Q: What does r2SCAN+rVV10 give for the band of the Si-O stretch of O bonded to Ga and Si (mixed with the Ga-O stretch of O bonded to Ga and Si; one mode per cell) at the reacting site after the step O-H* + SiMe3(NMe2) → O-SiMe3* + HNMe2 on amorphous InGaZnO4 with a surface OH density of 6.9 nm⁻² (1.2 nm² cell) (remark: not checked against measurements; one small patch, and a learned potential made the glass; the product may have lower forms)?
A: The out-of-plane IR intensity per cell is 65 km/mol.

Task: estimate the GGA-PBEsol result for the band of the Si-O stretch of OH bonded to Hf and Si (one mode per cell) at the reacting site after the step Ge-O-H* + HfCl4 → Ge-O-HfCl3* + HCl (earlier: GeCl4 binds at O-H and loses Cl as HCl, then H2O replaces the grafted group's Cl with OH, releasing HCl (three times)) on α-cristobalite SiO2(101) with 4.9 single silanols per nm² (1.6 nm² cell) (remark: not checked against measurements; the product may have lower forms; less sure, as it couples to atoms that were held).
Answer: out-of-plane IR intensity per cell 17 km/mol